First-principles data

Compound; Symmetry; Theory; Result
cubic Co₈Mn₄PbSb₃; Pm3̄m, cubic; SevenNet-0 (machine-learned potential); "shear modulus (VRH average) 20.72 GPa; aggregate Young's modulus Y (VRH) 59.90 GPa; largest normal-mode wavenumber at the simulation cell's Brillouin-zone center 233.4 cm⁻¹; ΔH_mix relative to MnCo₂Pb (Fm3̄m) and MnCo₂Sb (Fm3̄m) 0.281 meV/atom; Poisson's ratio (Hill) 0.446; isotropic aggregate V_P 4.706 km/s"
LaCuNiGe2; I-4m2; PET-OMat-S (machine-learned potential); "shear modulus (VRH average) 48.58 GPa; aggregate Young's modulus Y (VRH) 125.2 GPa; elastic stiffness coefficient c11 167.7 GPa; elastic stiffness coefficient c12 52.05 GPa; elastic stiffness coefficient c13 75.19 GPa; elastic stiffness coefficient c33 146.3 GPa"
orthorhombic Fe₄GaV₂W; Pmmm, orthorhombic; PET-OMat-S (machine-learned potential); "shear modulus (VRH average) 62.37 GPa; aggregate Young's modulus Y (VRH) 169.1 GPa; largest normal-mode wavenumber at the simulation cell's Brillouin-zone center 277.5 cm⁻¹; Poisson's ratio (Hill) 0.355; isotropic aggregate V_P 5.349 km/s; transverse sound velocity v_t of the polycrystalline aggregate 2.533 km/s"
tetragonal Ru₂Ta₃W; P4/mmm, tetragonal; PET-MAD-S 1.6 (machine-learned potential); "shear modulus (VRH average) 87.44 GPa; aggregate Young's modulus Y (VRH) 227.8 GPa; elastic stiffness coefficient c11 299.4 GPa; elastic stiffness coefficient c12 156.1 GPa; elastic stiffness coefficient c13 127.9 GPa; elastic stiffness coefficient c33 309.2 GPa"
orthorhombic Ag₃Co₅; Cmmm, orthorhombic; EAM (force field); "shear modulus (VRH average) 50.71 GPa; aggregate Young's modulus Y (VRH) 137.5 GPa; largest normal-mode wavenumber at the simulation cell's Brillouin-zone center 248.5 cm⁻¹; Poisson's ratio (Hill) 0.355; isotropic aggregate V_P 4.897 km/s; transverse sound velocity v_t of the polycrystalline aggregate 2.319 km/s"
tetragonal AlGe₂Pt₇; I4/mmm, tetragonal; MACE-MPA-0 (machine-learned potential); "shear modulus (VRH average) 59.61 GPa; aggregate Young's modulus Y (VRH) 162.4 GPa; elastic stiffness coefficient c11 267.2 GPa; elastic stiffness coefficient c12 182.1 GPa; elastic stiffness coefficient c13 166.0 GPa; elastic stiffness coefficient c33 220.1 GPa"
cubic ordered Sr₃Al₀.₅In₀.₅O; Fm3̄m, cubic; SevenNet-l3i5 (machine-learned potential); "shear modulus (VRH average) 21.33 GPa; aggregate Young's modulus Y (VRH) 53.91 GPa; largest normal-mode wavenumber at the simulation cell's Brillouin-zone center 266.3 cm⁻¹; ΔH_mix relative to Sr₃InO (Pm3̄m) and Sr₃AlO (Pm3̄m) -2.563 meV/atom; Poisson's ratio (Hill) 0.264; isotropic aggregate V_P 4.038 km/s"
rhombohedral Mo₂Ti₃; R3̄m, rhombohedral; EAM (force field); "shear modulus (VRH average) 67.55 GPa; aggregate Young's modulus Y (VRH) 175.4 GPa; elastic stiffness coefficient c11 257.3 GPa; elastic stiffness coefficient c12 103.3 GPa; elastic stiffness coefficient c13 78.73 GPa; elastic stiffness coefficient c33 268.0 GPa"
tetragonal CrTa₂V; P4/mmm, tetragonal; MACE-MPA-0 (machine-learned potential); "shear modulus (VRH average) 70.35 GPa; aggregate Young's modulus Y (VRH) 189.7 GPa; elastic stiffness coefficient c11 366.7 GPa; elastic stiffness coefficient c12 137.2 GPa; elastic stiffness coefficient c13 134.9 GPa; elastic stiffness coefficient c33 331.8 GPa"
Ti4Ru5Ga; P4/mmm; PET-OMat-S (machine-learned potential); "shear modulus (VRH average) 102.3 GPa; aggregate Young's modulus Y (VRH) 262.7 GPa; elastic stiffness coefficient c11 378.5 GPa; elastic stiffness coefficient c12 117.9 GPa; elastic stiffness coefficient c13 114.3 GPa; elastic stiffness coefficient c33 374.6 GPa"
rhombohedral S₂Te₅Zn₇; R3m, rhombohedral; Stillinger-Weber (force field); "shear modulus (VRH average) 30.26 GPa; aggregate Young's modulus Y (VRH) 80.44 GPa; elastic stiffness coefficient c11 137.0 GPa; elastic stiffness coefficient c12 67.32 GPa; elastic stiffness coefficient c13 49.52 GPa; elastic stiffness coefficient c33 108.4 GPa"
rhombohedral AuCa₂ClO₂; R3̄m, rhombohedral; HISS; "shear modulus (VRH average) 25.56 GPa; aggregate Young's modulus Y (VRH) 67.94 GPa; elastic stiffness coefficient c11 106.7 GPa; elastic stiffness coefficient c12 53.31 GPa; elastic stiffness coefficient c13 38.73 GPa; elastic stiffness coefficient c33 121.5 GPa"
tetragonal AgAlCd₂S₄; I4̄2m, tetragonal; PBEsol; "shear modulus (VRH average) 19.19 GPa; aggregate Young's modulus Y (VRH) 52.55 GPa; elastic stiffness coefficient c11 83.88 GPa; elastic stiffness coefficient c12 59.78 GPa; elastic stiffness coefficient c13 59.41 GPa; elastic stiffness coefficient c33 79.12 GPa"
orthorhombic AgCo₂NbNi₂; Imm2, orthorhombic; PET-OMat-S (machine-learned potential); "shear modulus (VRH average) 85.36 GPa; aggregate Young's modulus Y (VRH) 221.0 GPa; largest normal-mode wavenumber at the simulation cell's Brillouin-zone center 370.4 cm⁻¹; ΔH_mix relative to NbCo₄Ag (F4̄3m) and NbNi₄Ag (F4̄3m) 18.52 meV/atom; Poisson's ratio (Hill) 0.294; isotropic aggregate V_P 5.573 km/s"
rhombohedral ordered YGa₁.₅Al₁.₅; R3̄m, rhombohedral; MACE-MPA-0 (machine-learned potential); "shear modulus (VRH average) 39.45 GPa; aggregate Young's modulus Y (VRH) 99.32 GPa; elastic stiffness coefficient c11 108.8 GPa; elastic stiffness coefficient c12 38.45 GPa; elastic stiffness coefficient c13 48.73 GPa; elastic stiffness coefficient c33 133.3 GPa"
rhombohedral Cl₃LiMn; R3̄, rhombohedral; SevenNet-0 (machine-learned potential); "shear modulus (VRH average) 5.70 GPa; aggregate Young's modulus Y (VRH) 15.46 GPa; elastic stiffness coefficient c11 38.03 GPa; elastic stiffness coefficient c12 14.82 GPa; elastic stiffness coefficient c13 6.55 GPa; elastic stiffness coefficient c33 32.24 GPa"